Calculations on neutral antisite antimony on the selenium sublattice in BiSbSeTe2 (R3m, rhombohedral) (35-atom cell, from the pure elements) with vdW-DF-cx (remark: doubtful: it includes the strain energy of another functional's geometry) yield a defect formation enthalpy ΔHf of 1.0 eV.